HSE06-D3(BJ) on r²SCAN+rVV10 geometries gives a bilayer of GaSe-type Ga2SSe (Se-Ga-Ga-S from the bottom) on GaS in AbbA CaaC stacking (site letters run upward, cations lowercase and anions uppercase, layers constrained to equal in-plane lattice constants) (remark: not checked against measurements; sensitive to the layer spacing, which this method didn't relax) an energy difference ΔE from the AbbA BccB stacking order of -2.91 meV per unit cell.